1. aluminum [#225], cleavage along a (111) plane decorated with B interstitials, 1 B per 4 primitive in-plane unit cells (planar density 3.63 × 10¹⁴ cm⁻²), electrically neutral cell, fracture plane between layers initially 2.30 Å apart: DFT (r2SCAN) normal traction T_n at rigid opening δ = 2.2 Å 3.61 GPa
2. molybdenum disilicide [#139], cleavage along a (001) plane doped with N at Si sites, C11b-type structure, N coverage 2.44 nm⁻² (1 per 4 in-plane primitive cells), neutral supercell, cut across a 1.33 Å interplanar gap, both faces Si-terminated: DFT (r2SCAN) normal traction T_n at rigid opening δ = 2.2 Å 3.70 GPa
3. iridium [#225], cleavage along a (111) plane doped with Ca at Ir sites, 1 Ca per 4 primitive in-plane unit cells (planar density 3.91 × 10¹⁴ cm⁻²), electrically neutral cell, fracture plane between layers initially 2.22 Å apart: DFT (r2SCAN) normal traction T_n at rigid opening δ = 0.25 Å 31.4 GPa, normal traction T_n at rigid opening δ = 0.45 Å 37.0 GPa, normal traction T_n at rigid opening δ = 0.65 Å 34.8 GPa, normal traction T_n at rigid opening δ = 0.9 Å 28.2 GPa, normal traction T_n at rigid opening δ = 1.4 Å 15.0 GPa, normal traction T_n at rigid opening δ = 2.2 Å 4.61 GPa
4. indium phosphide [#216], cleavage along a (110) plane decorated with H interstitials, H at 2.03 atoms per nm² = 1 per 2 primitive cells of the plane, no net charge, fracture between atomic planes spaced 2.09 Å, In+P-terminated on both sides: DFT (r2SCAN) normal traction T_n at rigid opening δ = 0.25 Å 9.31 GPa, normal traction T_n at rigid opening δ = 0.45 Å 12.3 GPa, normal traction T_n at rigid opening δ = 0.61 Å 12.8 GPa, normal traction T_n at rigid opening δ = 0.65 Å 12.8 GPa, normal traction T_n at rigid opening δ = 0.9 Å 11.7 GPa, normal traction T_n at rigid opening δ = 1.4 Å 7.34 GPa
5. boron phosphide [#216], (100) cleavage, cleavage between adjacent P and B planes spaced 1.13 Å apart: DFT (r2SCAN) normal traction T_n at rigid opening δ = 0.15 Å 30.9 GPa, normal traction T_n at rigid opening δ = 0.3 Å 53.2 GPa, normal traction T_n at rigid opening δ = 0.45 Å 67.3 GPa, normal traction T_n at rigid opening δ = 0.6 Å 71.5 GPa, normal traction T_n at rigid opening δ = 0.8 Å 55.2 GPa, normal traction T_n at rigid opening δ = 1.05 Å 42.2 GPa
6. Ru [P63/mmc], cleavage on the (11-22) plane, cut between atomic planes 1.14 Å apart: DFT (r2SCAN) normal traction T_n at rigid opening δ = 0.15 Å 25.2 GPa, normal traction T_n at rigid opening δ = 0.3 Å 38.3 GPa, normal traction T_n at rigid opening δ = 0.45 Å 43.4 GPa, normal traction T_n at rigid opening δ = 0.54 Å 44.1 GPa, normal traction T_n at rigid opening δ = 0.6 Å 43.8 GPa, normal traction T_n at rigid opening δ = 0.8 Å 40.8 GPa
7. Cu3Pd [Pm-3m], cleavage on the (100) plane, L12 structure, cut between atomic planes 1.84 Å apart, with Cu outermost on one side and Cu and Pd on the other: DFT (r2SCAN) normal traction T_n at rigid opening δ = 1.4 Å 13.1 GPa, normal traction T_n at rigid opening δ = 1.9 Å 7.17 GPa, normal traction T_n at rigid opening δ = 2.6 Å 2.88 GPa, normal traction T_n at rigid opening δ = 3.6 Å 0.64 GPa
8. GaSe [P63/mmc], cleavage on the (0001) plane, β-GaS-type structure, cut between atomic planes 3.31 Å apart, with Se outermost on both sides: r2SCAN+rVV10 normal traction T_n at rigid opening δ = 0.15 Å 0.50 GPa, normal traction T_n at rigid opening δ = 0.3 Å 0.81 GPa, normal traction T_n at rigid opening δ = 0.45 Å 1.03 GPa, normal traction T_n at rigid opening δ = 0.6 Å 1.08 GPa, normal traction T_n at rigid opening δ = 0.8 Å 1.14 GPa, normal traction T_n at rigid opening δ = 1.05 Å 1.00 GPa
9. TaN [P-6m2], cleavage on the (01-12) plane, WC-type structure, cut between atomic planes 0.42 Å apart, with N outermost on one side and Ta on the other: DFT (r2SCAN) (remark: r2SCAN probably overstates the clean faces' magnetism) normal traction T_n at rigid opening δ = 1.05 Å 46.7 GPa, normal traction T_n at rigid opening δ = 1.4 Å 24.4 GPa, normal traction T_n at rigid opening δ = 1.9 Å 10.7 GPa, normal traction T_n at rigid opening δ = 2.6 Å 4.32 GPa, normal traction T_n at rigid opening δ = 3.6 Å 1.15 GPa
10. TiO2 [I41/amd], cleavage on the (110) plane, anatase structure, cut between atomic planes 1.34 Å apart, with Ti and O outermost on both sides: DFT (r2SCAN) normal traction T_n at rigid opening δ = 0.15 Å 18.8 GPa, normal traction T_n at rigid opening δ = 0.3 Å 29.0 GPa, normal traction T_n at rigid opening δ = 0.45 Å 33.1 GPa, normal traction T_n at rigid opening δ = 0.53 Å 33.5 GPa, normal traction T_n at rigid opening δ = 0.6 Å 33.2 GPa, normal traction T_n at rigid opening δ = 0.8 Å 30.2 GPa
11. copper [#225], cleavage along a (100) plane doped with As at Cu sites, 1 As per 4 primitive in-plane unit cells (planar density 3.92 × 10¹⁴ cm⁻²), electrically neutral cell, fracture plane between layers initially 1.79 Å apart: DFT (r2SCAN) normal traction T_n at rigid opening δ = 2.2 Å 3.86 GPa
12. magnesium [#194], (01-12) cleavage, cleaved between atomic layers spaced 0.63 Å apart: DFT (r2SCAN) normal traction T_n at rigid opening δ = 1.4 Å 6.31 GPa, normal traction T_n at rigid opening δ = 1.9 Å 3.94 GPa, normal traction T_n at rigid opening δ = 2.6 Å 2.04 GPa, normal traction T_n at rigid opening δ = 3.6 Å 0.79 GPa